DFT results

With SG4, we obtain for AgB2CuS2Se2 (space group C2, no. 5) a directional harmonic mean hole mass ⟨1/mh*⟩⁻¹ of 0.753 mₑ.
With DFT (PBEsol), we obtain for Pb7S2SeTe4 (space group R3m, no. 160) a directional harmonic mean hole mass ⟨1/mh*⟩⁻¹ of 0.128 mₑ, a GH of 28.45 GPa, a Hill-averaged Young's modulus of 71.67 GPa, a stiffness matrix element C11 of 86.23 GPa and a stiffness matrix element C12 of 25.32 GPa.
Calculations on AlAsPY (space group R3m, no. 160) with DFT (PBEsol) yield a directional harmonic mean hole mass ⟨1/mh*⟩⁻¹ of 0.335 mₑ.
With MGGAC, we obtain for MgZn2Se3 (space group Imm2) a directional harmonic mean hole mass ⟨1/mh*⟩⁻¹ of 0.445 mₑ.
Calculations on barium hafnium sulfide (BaHfS3) (space group C2/m, no. 12) with r2SCAN meta-GGA yield a directional harmonic mean hole mass ⟨1/mh*⟩⁻¹ of 0.555 mₑ.
With r2SCAN meta-GGA, we obtain for Ge5N8Si (space group F-43m, no. 216) (remark: doubtful) a directional harmonic mean hole mass ⟨1/mh*⟩⁻¹ of 0.700 mₑ.
With r²SCAN+D3(BJ), we obtain for I4BrCl (space group P1) a directional harmonic mean hole mass ⟨1/mh*⟩⁻¹ of 2.268 mₑ, a highest Γ-point phonon frequency of the simulation cell of 302.7 cm^-1 and an E_mix (ref. I2Br and I2Cl, both P1) of 1.378 meV per atom.
With r2SCAN meta-GGA, we obtain for GeMgN4Y2 (space group I-42m, no. 121) a directional harmonic mean hole mass ⟨1/mh*⟩⁻¹ of 1.665 mₑ.
Calculations on Li4SrAs2 (space group R-3m) with MN15-L yield a directional harmonic mean hole mass ⟨1/mh*⟩⁻¹ of 0.436 mₑ.
With BLYP, we obtain for FLi3O4S (space group P-43m, no. 215) (remark: doubtful) a directional harmonic mean hole mass ⟨1/mh*⟩⁻¹ of 7.518 mₑ.
Calculations on MoSeTe (space group R3m, no. 160) with DFT-LDA yield a directional harmonic mean hole mass ⟨1/mh*⟩⁻¹ of 1.168 mₑ.
Calculations on Br5Ge4I3 (space group Cm, no. 8) with GLLB-SC (remark: doubtful) yield a directional harmonic mean hole mass ⟨1/mh*⟩⁻¹ of 1.555 mₑ.
With DFT-LDA, we obtain for Cu3In2O6Sc (space group C2/m, no. 12) (remark: doubtful) a directional harmonic mean hole mass ⟨1/mh*⟩⁻¹ of 2.740 mₑ.
Calculations on C6HfSi4Zr (space group Cm, no. 8) with DFT (PBEsol) yield a directional harmonic mean hole mass ⟨1/mh*⟩⁻¹ of 0.862 mₑ, a GH of 63.13 GPa, a Hill-averaged Young's modulus of 170.4 GPa, a highest Γ-point phonon frequency of the simulation cell of 790.1 cm^-1, an E_mix (ref. HfSi2C3 and ZrSi2C3, both Imm2) of 0.354 meV per atom and a ν_VRH of 0.349.
With PBEsol+D3, we obtain for Bi4O4STe (space group Cmmm, no. 65) (remark: doubtful: the gap is so narrow that the bands may be inverted) a directional harmonic mean hole mass ⟨1/mh*⟩⁻¹ of 0.463 mₑ.
Calculations on In3O8ScSr2 (space group Cm, no. 8) with DFT (PBEsol) (remark: doubtful) yield a directional harmonic mean hole mass ⟨1/mh*⟩⁻¹ of 4.929 mₑ.
With rVV10, we obtain for InS3Sb (space group Cmc21, no. 36) a directional harmonic mean hole mass ⟨1/mh*⟩⁻¹ of 0.620 mₑ.
With r²SCAN+D3(BJ)-ATM, we obtain for CaZn5O6 (space group C222) a directional harmonic mean hole mass ⟨1/mh*⟩⁻¹ of 1.036 mₑ.
Calculations on Rb2SrMgBi2 (space group P-4m2) with MS-B86bl (remark: doubtful) yield a directional harmonic mean hole mass ⟨1/mh*⟩⁻¹ of 1.922 mₑ.
With r²SCAN+D3(BJ)-ATM, we obtain for Bi2Se2ICl (space group Cm) a directional harmonic mean hole mass ⟨1/mh*⟩⁻¹ of 0.951 mₑ and an E_mix (ref. BiSeI and BiSeCl, both P63mc) of 6.033 meV per atom.
Calculations on K3Rh3SeTe5 (space group Cm, no. 8) with DFT (PBEsol) yield a directional harmonic mean hole mass ⟨1/mh*⟩⁻¹ of 0.568 mₑ, a GH of 23.97 GPa, a Hill-averaged Young's modulus of 61.24 GPa, a highest Γ-point phonon frequency of the simulation cell of 208.0 cm^-1, an E_mix (ref. KRhSe2 and KRhTe2, both R-3m) of 10.01 meV per atom and a ν_VRH of 0.277.
With DFT (PBEsol), we obtain for Be2BiLi2P (space group P4mm, no. 99) (remark: doubtful: the gap is so narrow that the bands may be inverted) a directional harmonic mean hole mass ⟨1/mh*⟩⁻¹ of 0.228 mₑ.
Calculations on Br2Cl3ILi6 (space group P1, no. 1) with r²SCAN+D3(BJ) (remark: doubtful) yield a directional harmonic mean hole mass ⟨1/mh*⟩⁻¹ of 2.059 mₑ.
Calculations on GaN8Sc7 (space group Cmmm, no. 65) with r2SCAN meta-GGA yield a directional harmonic mean hole mass ⟨1/mh*⟩⁻¹ of 0.372 mₑ.
Calculations on CaMg2BiAs (space group P3m1) with TASK yield a directional harmonic mean hole mass ⟨1/mh*⟩⁻¹ of 0.294 mₑ.
With r2SCAN meta-GGA, we obtain for InNaS2 (space group P3m1, no. 156) (remark: doubtful) a directional harmonic mean hole mass ⟨1/mh*⟩⁻¹ of 0.751 mₑ.
Calculations on CaF6FeIn (space group P312, no. 149) with DFT (PBEsol) yield a directional harmonic mean hole mass ⟨1/mh*⟩⁻¹ of 1.376 mₑ, a GH of 10.14 GPa, a Hill-averaged Young's modulus of 27.20 GPa, a stiffness matrix element C11 of 64.84 GPa, a stiffness matrix element C12 of 43.64 GPa and a stiffness matrix element C13 of 18.13 GPa.
With HSE06 hybrid DFT, we obtain for RbAgPo (space group P4/nmm) (remark: doubtful) a directional harmonic mean hole mass ⟨1/mh*⟩⁻¹ of 0.266 mₑ.
With optB86b-vdW, we obtain for HfSn2S5Se (space group Cm) (remark: doubtful) a directional harmonic mean hole mass ⟨1/mh*⟩⁻¹ of 0.371 mₑ.
With DFT-LDA, we obtain for Sr2CaPbTe4 (space group P2/m) (remark: doubtful) a directional harmonic mean hole mass ⟨1/mh*⟩⁻¹ of 0.632 mₑ.
Calculations on Sr2SbI (space group R-3m) with DFT (PBEsol) yield a directional harmonic mean hole mass ⟨1/mh*⟩⁻¹ of 0.454 mₑ, a GH of 14.40 GPa, a Hill-averaged Young's modulus of 36.09 GPa, a stiffness matrix element C11 of 48.05 GPa and a stiffness matrix element C12 of 15.54 GPa.
Calculations on KN9Na2 (space group C2/m, no. 12) with AM05 yield a directional harmonic mean hole mass ⟨1/mh*⟩⁻¹ of 2.422 mₑ and an E_mix (ref. KN3 and NaN3, both R-3m) of 4.867 meV per atom.